Simulation summary

formula  symmetry  case  functional  remark  result
Ti3Sn7O20  Cmmm  Sn vacancy, site 4l at 0 0.5 0.1  r²SCAN with HSE06 band edges  -  (0/+) donor level above the valence band 1.33 eV; (0/+) donor level below the conduction band 2.38 eV; (−/0) acceptor level above the valence band 1.37 eV; (−/0) acceptor level below the conduction band 2.33 eV
GaAl2As3  Cc  As vacancy, site 4a at 0.37 0.42 0.12  r²SCAN with HSE06 band edges  further charges may be stable  (+/3+) transition level above the valence band 0.18 eV; (+/3+) transition level below the conduction band 1.89 eV; (0/+) donor level above the valence band 0.94 eV; (0/+) donor level below the conduction band 1.14 eV; (−/0) acceptor level above the valence band 1.04 eV; (−/0) acceptor level below the conduction band 1.03 eV
rutile SnO2  -  defect pair of Al on the Sn site and N on the O site  HSE  Al_Sn–N_O(+3) has rearranged away from the named sites  (3+/4+) transition level above the valence band 1.24 eV; (3+/4+) transition level below the conduction band 1.60 eV; (−/3+) transition level above the valence band 1.76 eV; (−/3+) transition level below the conduction band 1.08 eV
Al4GaP5  Imm2, orthorhombic  Ga vacancy  r²SCAN with HSE06 band edges  further charges may be stable  (+/3+) transition level above the valence band 0.78 eV; (+/3+) transition level below the conduction band 1.49 eV; (−/+) transition level above the valence band 1.10 eV; (−/+) transition level below the conduction band 1.17 eV; (3−/2−) triple acceptor level above the valence band 1.88 eV; (3−/2−) triple acceptor level below the conduction band 0.39 eV
SnCdCu2Se3S  Cm, monoclinic  Cu vacancy  HSE  -  (−/0) acceptor level above the valence band 0.04 eV; (−/0) acceptor level below the conduction band 0.70 eV
ZrHfO4  Pc, monoclinic  defect pair of Al on the Hf site and Ta on the Hf site, ordered alloy structure  HSE  some electrons of Al_Hf–Ta_Hf(-4) may be the host's own; Al_Hf–Ta_Hf(-4) may not be converged  (4−/2−) transition level above the valence band 5.24 eV; (4−/2−) transition level below the conduction band 0.35 eV
corundum-type In2O3  -  H interstitial  r²SCAN with HSE06 band edges  -  (0/+) donor level above the valence band 2.72 eV; (0/+) donor level below the conduction band 0.02 eV
ZnBa2Ge2O7  P-421m, tetragonal  Li on the Zn site  HSE  -  (0/+) donor level above the valence band 0.58 eV; (0/+) donor level below the conduction band 4.46 eV; (−/0) acceptor level above the valence band 1.01 eV; (−/0) acceptor level below the conduction band 4.03 eV
InAlSb2  I-42d  Sb vacancy  r²SCAN+rVV10 with HSE06 band edges  further charges may be stable  (−/+) transition level above the valence band 0.56 eV; (−/+) transition level below the conduction band 0.77 eV; (3−/−) transition level above the valence band 1.04 eV; (3−/−) transition level below the conduction band 0.29 eV
CdMgSi2P4  I-4, tetragonal  Al on the Mg site  r²SCAN with HSE06 band edges  -  (0/+) donor level above the valence band 2.07 eV; (0/+) donor level below the conduction band 0.04 eV
zinc-blende GaAs  F-43m  Bi on Ga's site  r²SCAN with HSE06 band edges  further charges may be stable  (+/2+) double donor level above the valence band 0.22 eV; (+/2+) double donor level below the conduction band 1.13 eV; (0/+) donor level above the valence band 0.74 eV; (0/+) donor level below the conduction band 0.61 eV
Re3TlSe4Cl2  P-1, triclinic  Cl vacancy, 2i Wyckoff site with reduced coordinates (0.08, 0.92, 0.24)  r²SCAN+rVV10 with HSE06 band edges  -  (0/+) donor level above the valence band 1.19 eV; (0/+) donor level below the conduction band 1.00 eV